DFT results

second transition state in the aqueous cleavage of the Ge-Ge bond of GeH(GeH3)2-GeH3 (a cluster model of germanium) by HF2⁻ with NH4⁺, 3 further explicit waters, etchant at 1 mol/L, its parts already together, direct path with no adduct; at this point: H transfer by B3LYP-D4/C-PCM (remark: the vibrations don't confirm a saddle) → Ge(central)–Ge(leaving) bond length 3.721 Å, absolute value of the imaginary frequency 29 cm-1
second TS for breaking the Ge-Ge bond of GeH2(GeH3)-GeH3 (model cluster for germanium) by HF2⁻ in water, 6 further explicit waters, etchant at 1 mol/L, direct path with no adduct; at this point: H transfer by B3LYP-D4/C-PCM → Ge(central)–Ge(leaving) bond length 3.671 Å, absolute value of the imaginary frequency 1182 cm-1
second intermediate in the aqueous oxidation of the Ge-Ge bond of GeH2(OH)-GeH3 (a cluster model of germanium) by H2O2 with HCl, 3 further explicit waters, etchant at 1 mol/L, its parts already together, multistep oxidation; at this point: adduct by B3LYP-D4/C-PCM → Ge(central)–Ge(leaving) bond length 2.439 Å
intermediate in the aqueous oxidation of the Ge-Ge bond of Ge(GeH3)(OH)F-GeH3 (a cluster model of germanium) by H2O2, 3 further explicit waters, etchant at 1 mol/L, multistep oxidation; at this point: adduct by B3LYP-D4/C-PCM → Ge(central)–Ge(leaving) bond length 2.448 Å
first transition state in the aqueous cleavage of the Ge-Ge bond of Ge(GeH3)(OH)2-GeH3 (a cluster model of germanium) by OH⁻, 2 further explicit waters, etchant at 1 mol/L, associative path; at this point: Ge-O forms by B3LYP-D4/C-PCM → Ge(central)–Ge(leaving) bond length 2.447 Å, absolute value of the imaginary frequency 74 cm-1, length of the forming Ge–O bond 2.752 Å, attack angle relative to the bond to the leaving group 82 degrees
the second intermediate in the aqueous cleavage of the Ge-Ge bond of Ge(GeH3)(OH)2-GeH3 (a cluster model of germanium) by OH⁻, 4 further explicit waters, etchant at 1 mol/L, associative path; at this point: with the bond broken and a new group on the center by B3LYP-D4/C-PCM → Ge(central)–Ge(leaving) bond length 4.211 Å
transition state in the aqueous oxidation of the Ge-Ge bond of GeH(GeH3)(OH)-GeH3 (a cluster model of germanium) by H2O2 with NH3, 3 further explicit waters, etchant at 1 mol/L, its parts already together, one-step oxidation; at this point: 2 Ge-O bonds form, Ge-Ge breaks, O-O breaks and H transfer by B3LYP-D4/C-PCM → Ge(central)–Ge(leaving) bond length 2.637 Å, absolute value of the imaginary frequency 450 cm-1, length of the forming Ge–O bond 1.929 Å, attack angle relative to the bond to the leaving group 67 degrees
transition state in the aqueous oxidation of the Ge-Ge bond of GeH3-GeH3 (a cluster model of germanium) by peracetic acid with HF, 3 further explicit waters, etchant at 1 mol/L, its parts already together, one-step oxidation; at this point: 2 Ge-O bonds form, Ge-Ge breaks, O-O breaks and H transfer by B3LYP-D4/C-PCM → Ge(central)–Ge(leaving) bond length 2.598 Å, absolute value of the imaginary frequency 536 cm-1, length of the forming Ge–O bond 2.372 Å, attack angle relative to the bond to the leaving group 58 degrees
third transition state in the aqueous cleavage of the Ge-Ge bond of Ge(OH)-Ge at a corner of a ten-atom cage cut from germanium and capped with H, as on a (111) face (a cluster model of germanium) by HF, 3 further explicit waters, etchant at 1 mol/L, associative path; at this point: H transfer by B3LYP-D4/C-PCM → Ge(central)–Ge(leaving) bond length 4.211 Å, absolute value of the imaginary frequency 600 cm-1